Simulation summary

compound & space group & system & theory & remark & result \\
\hline
La1 Mn1 O1 Te2 & C2/m & Sb$_\text{Te}$ defect (3-fold site), 1 in every 12 substituted & r2SCAN meta-GGA & not the ground state; doubtful: the average over energy may be far from the value at the Fermi level itself, and can even change the other way & spin polarization near E$_{F}$ 66.24 % \\
Co3 Si1 & P6$_{3}$/mmc & Li$_\text{Si}$ defect, 25% Li doping & r2SCAN meta-GGA & - & spin polarization near E$_{F}$ -59.76 %; largest single-site spin moment (m$_{max}$) 1.791 μ_B \\
Cu1 Ni4 Sc1 & F$\bar{4}$3m & v$_\text{Ni}^{0}$ defect, 24-site supercell & r2SCAN meta-GGA & - & spin polarization near E$_{F}$ -36.46 %; cell spin magnetic moment 4.831 μ_B; largest single-site spin moment (m$_{max}$) 0.454 μ_B \\
Heusler MnCo$_{2}$Ge & - & Re$_\text{Mn}$ defect, 1 in every 8 substituted & SOGGA & doubtful: the average over energy may be far from the value at the Fermi level itself, and can even change the other way & spin polarization near E$_{F}$ 47.69 % \\
Al1 Fe1 Mn1 Ru1 & R3m & v$_\text{Fe}^{0}$ defect, 32-site supercell & GGA-PBEsol & - & spin polarization near E$_{F}$ -3.97 %; cell spin magnetic moment 0.512 μ_B; largest single-site spin moment (m$_{max}$) 2.450 μ_B \\
Co3 O6 Te1 & R3 & Sr$_\text{Co}$ defect (site 3 of 3), 1 in every 12 substituted & GGA-PBEsol & not the ground state; doubtful & spin polarization near E$_{F}$ -76.72 %; cell spin magnetic moment 33.03 μ_B; largest single-site spin moment (m$_{max}$) 2.559 μ_B \\
Cu1 In5 & I4/mcm & Fe$_\text{Cu}$ defect, 1 in every 4 substituted & HSE06 hybrid DFT & - & spin polarization near E$_{F}$ -3.03 %; cell spin magnetic moment 1.979 μ_B; largest single-site spin moment (m$_{max}$) 2.843 μ_B \\
Mn1 Ni1 Sn1 & F$\bar{4}$3m & (110)-oriented surface, 10.2 Å thick film & r²SCAN+rVV10 & doubtful & spin polarization near E$_{F}$ 8.31 % \\